Simulation summary

Formula & System & Theory & Remark & Result \\
\hline
missing O atom near the interface of amorphous SiO$_{2}$ with amorphous InGaZnO$_{4}$, atomistic model 2 & 1.3 Å into the a-InGaZnO$_{4}$ from interface 2 & TASK & one site in one model; the glass itself may hold the carrier; a lower structure may be missing; the same calculation in HSE06 missed its lab check & transition level above valence band of amorphous InGaZnO4 (+2/0) 1.97 eV \\
defect complex of an oxygen vacancy and an added nitrogen atom near the a-Al$_{2}$O$_{3}$/a-InGaZnO$_{4}$ heterointerface & 0.4 Å into the a-Al$_{2}$O$_{3}$ from interface 2 & HISS & one site in one model; a metastable level in HSE06; the same calculation in HSE06 missed its lab check & transition level above valence band of amorphous InGaZnO4 (0/-1) 2.33 eV \\